{"compound": "α-cristobalite SiO2(101) slab bearing 4.9 NH2 per square nanometer of surface", "system": "band of the rock of CH3 bonded to C (mixed with the rock of CH3 bonded to N; rock of CH2 bonded to C and N; the highest in wavenumber of 3 such; one mode per cell) at the reacting site after the step N-H* + Hf(NEtMe)4 → N-Hf(NEtMe)3* + HNEtMe, simulation cell of 1.6 nm²", "method": "rev-vdW-DF2", "remark": "not checked against measurements; one of several forms of this termination; the product may have lower forms", "IR intensity per cell from the dynamic dipole normal to the surface [km/mol]": 12}